We ran GGA-PBEsol on ordered Ge0.375Si0.625 in Pmm2 and found that its lattice constant a is 3.906 angstrom, its b-axis lattice constant is 3.915 angstrom and its lattice parameter c is 11.04 angstrom.

We ran PBE+D3 on the (11-20) MgCdZn3Se5 surface in R3m (8.2 Å film) and found that its calculated minimum direct band gap is 2.136 eV.